{"compound": "MgZrNi2", "space_group": "Amm2", "method": "DFT-r2SCAN", "mass per unit volume [g/cc]": 6.102, "mean NN distance [Å]": 2.527, "lattice parameter a [Å]": 3.906, "b [Å]": 3.430, "lattice parameter c [Å]": 9.460, "⟨d⟩ from the Mg site to its 7 NNs [Å]": 2.686}
{"compound": "SnCuAg", "space_group": "P-6m2, hexagonal", "method": "DFT-r2SCAN", "mass per unit volume [g/cc]": 8.759, "mean NN distance [Å]": 2.748, "lattice parameter a [Å]": 4.510, "lattice parameter c [Å]": 3.122, "⟨d⟩ from the Sn site to its 3 NNs [Å]": 2.604}
{"compound": "NiAgSn8", "space_group": "C222", "method": "DFT-PBEsol", "mass per unit volume [g/cc]": 7.859, "mean NN distance [Å]": 2.711, "lattice parameter a [Å]": 6.409, "b [Å]": 11.44, "lattice parameter c [Å]": 6.432, "⟨d⟩ from the Ni site to its 8 NNs [Å]": 2.695}
{"compound": "Nb₄Ta₃Ti", "space_group": "P4/mmm, tetragonal", "method": "DFT-PBEsol", "mass per unit volume [g/cc]": 11.45, "mean NN distance [Å]": 2.829, "lattice parameter a [Å]": 4.626, "lattice parameter c [Å]": 6.523, "⟨d⟩ from the Ti site to its 8 NNs [Å]": 2.833}